DFT results

* Pd_4 cluster on a 1T-PtSe2 monolayer, lowest-energy geometry found, no chemical reaction with the support: r2SCAN+rVV10 in VASP (remark: this method missed its lab check) energy released per atom on forming the adsorbed cluster from free gas-phase atoms (positive if exothermic) 3.01 eV